DFT results

Compound & Symmetry & Case & Method & Result & experiment \\
\hline
Pb2Mg4BaSi & P4/mmm & - & HSE12 & DOS within ~0.2 eV of E_F 0.159 states/eV per atom & - \\
RhPdCaP2 & I-4m2 & - & PET-OMat-S (machine-learned potential) & bulk elastic modulus 123 GPa & - \\
Pb2Tl2S3 & C2/m & - & BEEF-vdW & formation energy -0.53 eV/atom & - \\
ScFr3F6 & I4/m & - & DFT (r2SCAN) & cell parameter a 6.807 Å; lattice constant c 9.994 Å; crystallographic density D_x 5.938 g/cm^3; nearest-neighbor distance averaged over all atoms 2.336 Å; mean bond length at the Fr site for 6-fold coordination 3.129 Å & - \\
MgCaSe2 & R3m & - & DFT (r2SCAN) & direction-averaged hole mass m_h (harmonic mean) 0.442 mₑ & - \\
GaAlB2N4 & Cm & -2.4% biaxial strain in the (100) plane & WC & theoretical E_gap 3.78 eV & - \\
CaH4O2BrCl & Cm & - & hybrid DFT (HSE06) & volume per atom 18.4 Å³/atom & - \\
MoSi2-type Al2Fe & I4/mmm & - & DFT (LDA) & formation energy -0.44 eV/atom & Al2Fe (P-1): formation enthalpy = -81.59 kJ/mol (298 K) \\
Ti4Sc3HfP4 & I4mm & - & DFT-PBEsol & volume per atom 15.9 Å³/atom & - \\
zircon-type VLuO4 & - & (001) biaxial strain, ε = +2.4% & hybrid DFT (HSE06) & theoretical E_gap 4.62 eV & unstrained VLuO4 (I41/amd): band gap = 3.8 eV (single crystal) \\
CaGe4O9 & C2 & (010) biaxial strain, ε = -1% & rigid-ion Morse (force field) & volume per atom 12.7 Å³/atom & - \\
R-Nb2O5 & C2/m & - & hybrid DFT (HSE06) & theoretical lowest direct bandgap 4.392 eV & Nb2O5 (orthorhombic, Pbam): band gap = 3.5 eV \\